Calculated properties

orthorhombic Ca2 Ge1 Zn3 (space group Pmc2$_1$, orthorhombic) by r²SCAN+rVV10 -> compression modulus 58 GPa
monoclinic In2 Se5 (space group C2/m, monoclinic) by DD-r²SCANH with spin-orbit coupling -> DD-r2SCANH minimum direct gap minus fundamental gap 0.21 eV